Simulation summary

| Formula | Space group | Functional | Result |
|---|---|---|---|
| triclinic GaSeS | P1, no. 1 | r²SCAN+rVV10 | mean Bader basin volume (Ga) 13.3 Å³; mean Bader basin volume (Se) 28.8 Å³; mean Bader basin volume (S) 27.8 Å³ |
| tetragonal CaLa4Au5 | P4/mmm, no. 123 | DFT-r2SCAN | mean Bader basin volume (Ca) 14.6 Å³; mean Bader basin volume (La) 22.5 Å³; mean Bader basin volume (Au) 31.7 Å³ |
| NiGa2 | Fm-3m | DFT-r2SCAN | mean Bader basin volume (Ni) 14.4 Å³; mean Bader basin volume (Ga) 15.1 Å³ |
| tetragonal Cs5S2I | I4/mcm, no. 140 | r²SCAN+rVV10 | mean Bader basin volume (Cs) 40.6 Å³; mean Bader basin volume (S) 40.8 Å³; mean Bader basin volume (I) 60.1 Å³ |
| orthorhombic Sc6Mn2Ga | Immm, no. 71 | DFT-r2SCAN | mean Bader basin volume (Sc) 15.4 Å³; mean Bader basin volume (Mn) 29.8 Å³; mean Bader basin volume (Ga) 36.5 Å³ |
| orthorhombic La2Ge2Bi | Cmmm, no. 65 | r²SCAN+rVV10 | mean Bader basin volume (La) 24.3 Å³; mean Bader basin volume (Ge) 24.2 Å³; mean Bader basin volume (Bi) 38.1 Å³ |
| tetragonal La2Cu6P5 | I4/mmm, no. 139 | DFT-r2SCAN | mean Bader basin volume (La) 21.0 Å³; mean Bader basin volume (Cu) 12.1 Å³; mean Bader basin volume (P) 19.4 Å³ |
| monoclinic Ca2Pd6Sn | C2/m, no. 12 | DFT-r2SCAN | mean Bader basin volume (Ca) 13.5 Å³; mean Bader basin volume (Pd) 20.9 Å³; mean Bader basin volume (Sn) 19.3 Å³ |